Simulation summary

With r2SCAN, we obtain for the cesium potassium selenide CsK3Se2 [#115] a hole mass (harmonic mean over directions) of 2.222 m_e.

With SCAN+rVV10, we obtain for LiCa4Ga3N6 [Im-3m] a hole mass (harmonic mean over directions) of 0.760 m_e.

Calculations on trisodium vanadate (Na3VO4) [#215] with PBEsol (remark: doubtful) yield a hole mass (harmonic mean over directions) of 6.430 m_e.

Calculations on NiSe6I2 [#2] with MS1 (remark: doubtful) yield a hole mass (harmonic mean over directions) of 1.326 m_e.

Calculations on NaBaAgSnSe4 [I-4] with PBEsol yield a hole mass (harmonic mean over directions) of 0.988 m_e.

Calculations on the magnesium cadmium oxide MgCdO2 [#160] with PBEsol+D3(BJ) (remark: doubtful) yield a hole mass (harmonic mean over directions) of 0.584 m_e.

With AK13, we obtain for Al4GaP4As [Imm2] a hole mass (harmonic mean over directions) of 0.411 m_e.

With HSE06, we obtain for Mg2SrTeO6 [#148] (remark: doubtful) a hole mass (harmonic mean over directions) of 2.493 m_e.

Calculations on Sr4SeTe3 [#65] with r2SCAN yield a hole mass (harmonic mean over directions) of 0.405 m_e, a shear modulus (Hill average) of 23.95 GPa, a Young's modulus (Hill average) of 59.09 GPa, a Poisson's ratio (Hill average) of 0.234 and a longitudinal speed of sound in a polycrystal of 3.838 km/s.

Calculations on the copper manganese indium telluride CuMn2InTe4 [#121] with PBEsol yield a hole mass (harmonic mean over directions) of 2.275 m_e, a shear modulus (Hill average) of 14.61 GPa, a Young's modulus (Hill average) of 39.64 GPa, a largest spin moment on one atom of 4.068 μB and a Poisson's ratio (Hill average) of 0.357.

Calculations on Al2Ga2As3Sb [#35] with r2SCAN yield a hole mass (harmonic mean over directions) of 0.170 m_e, a shear modulus (Hill average) of 41.76 GPa, a Young's modulus (Hill average) of 104.0 GPa, a Poisson's ratio (Hill average) of 0.245 and a Vickers hardness (empirical estimate) of 6.306 GPa.

With r2SCAN+D3(BJ), we obtain for AuCs3SeS [#161] a hole mass (harmonic mean over directions) of 2.006 m_e.